We ran PET-MAD-S 1.6 (machine-learned potential) on Nb3Ti3Ge2Si (P-62m) and found that its cell volume per atom is 16.3 Å^3/atom.